compound	symmetry	system	functional	mean electron effective mass [electron masses]
SeO2	Pmc21	+2% biaxial strain in the (010) plane	LDA	1.21